HSE06 predicts that tetragonal CuGe₂Ta in P4/nmm has a formation enthalpy of -0.21 eV/atom.

r2SCAN predicts that orthorhombic AlAs₅Ga₂In₂ in Imm2 has a formation enthalpy of -0.45 eV/atom.

rSCAN gives monoclinic BrClFr₂I₄K₄ in Cm (remark: doubtful: it includes the strain energy of another functional's geometry) a formation enthalpy of -1.85 eV/atom.

r2SCAN predicts that CaSn2S3 in I4/mmm has a computed band gap of 0.38 eV.

HSE06 predicts that tetragonal Hf₃Ni in P4/mmm has a formation enthalpy of -0.14 eV/atom.

GW (G₀W₀@HSE06) predicts that orthorhombic KS₃Tl in Cmc2₁ ([001]–[010] shear strain: +2.25%) has a computed band gap of 2.26 eV.

PBEsol predicts that orthorhombic C₃Si₂Ti in Pmm2 has a Debye temperature derived from elastic moduli of 746.9 K.

RS-DDH predicts that tetragonal BrFPb in P4/nmm (constrained to the PbFCl lattice) has a computed direct band gap of 3.888 eV.

r2SCAN+D3(BJ) predicts that trigonal AgCuPt in P3m1 has a density of electronic states g(E) within roughly 0.2 eV on either side of the Fermi level of 0.333 states/eV per atom, an average Fermi velocity of 9.016 10⁵ m/s, an isotropically averaged Drude plasma energy of 7.180 eV, an intraband plasma frequency ω_p (E ∥ ab) of 7.694 eV, a Drude ħω_p (c-axis component) of 6.020 eV and a ρ × λ (directional average) of 8.988 10⁻¹⁶ Ω m².

PBEsol gives CsInSe in C2/m a frequency of the lowest Γ-point optical mode (negative values denote imaginary frequencies) of 33.67 cm-1.

r2SCAN+SOC gives orthorhombic RuTa₃ in Immm a cell volume per atom of 16.7 A^3/atom.

PBEsol predicts that ScSeO in Cmce has a formation enthalpy of -2.39 eV/atom.

HSE06 gives monoclinic Se₄WZn in C2/c (at a pressure of 3 GPa) (remark: doubtful: the average over energy may be far from the value at the Fermi level itself, and can even change the other way) a density of electronic states g(E) within roughly 0.4 eV on either side of the Fermi level of 0.177 states/eV per atom.

MACE-MPA-0 (machine-learned potential) predicts that orthorhombic HfOTiZr in Immm has a bulk modulus K of 129 GPa.

rev-vdW-DF2 predicts that monoclinic GeI₂Sr₄Te in P2/m (+3% strain applied along the [100] axis) has a cell volume per atom of 39.0 A^3/atom.

r2SCAN predicts that tetragonal CHf₂N in I4₁/amd has a computed band gap of 0.00 eV.

MS0 predicts that orthorhombic Ba₂CaF₆ in Immm has an electron effective mass of 0.53 m_e.

HSE06 gives α-silver gallate (+2% [112̄0] uniaxial strain, lateral dimensions fixed) a frequency of the lowest Γ-point optical mode (negative values denote imaginary frequencies) of 82.51 cm-1.

PET-OMat-S (machine-learned potential) predicts that GaAl2N3 in Imm2 (at 5 GPa) has a cell volume per atom of 10.7 A^3/atom.

PET-OMat-S (machine-learned potential) gives cubic AgAuCuZn in F4̄3m (remark: without LO-TO splitting) a highest optical phonon frequency at Γ of 161 cm-1.

r2SCAN predicts that hexagonal diamond elemental silicon has a computed direct band gap of 1.359 eV. In the lab, Si (Fd-3m) shows a smallest direct gap of 3.5 eV (approximate value).

PET-MAD-S 1.6+D3(BJ) (machine-learned potential) gives rhombohedral AsPSn₂ in R3m a frequency of the lowest Γ-point optical mode (negative values denote imaginary frequencies) of 38.80 cm-1.

vdW-DF-cx predicts that hexagonal N₅Ta₄V in P6̄m2 (remark: doubtful: it includes the strain energy of another functional's geometry) has a formation enthalpy of -1.59 eV/atom.

PBEsol predicts that tetragonal BeHg₂MgTe₄ in P4̄m2 has a bulk modulus K of 44 GPa.